Calculations on hexagonal ZnSnS₂ (P6̄m2, #187) with B3LYP yield a calculated min. direct gap of 1.476 eV.
With MACE-MPA-0 (machine-learned potential), we obtain for trigonal FeCoPd (P3m1, #156) a formation energy of 0.08 eV/atom.
Calculations on orthorhombic NbW₆ (Fmmm, #69) with r2SCAN meta-GGA (remark: doubtful: it includes the strain energy of another functional's geometry) yield a formation energy of -0.02 eV/atom.
With DFT-LDA, we obtain for hexagonal BaCl₂ (-1.5% uniaxial strain along [11-20], other dimensions held) an electron band mass of 0.56 m₀.